{"formula": "tetragonal Y2Mg2Ru", "sg": "I4/mmm", "xc": "linear response in r2SCAN", "electron-phonon coupling λ": 0.23}
{"formula": "monoclinic Mg3HgCd2Sb12", "sg": "C2", "xc": "r2SCAN+rVV10", "volume [Å³/atom]": 31.1}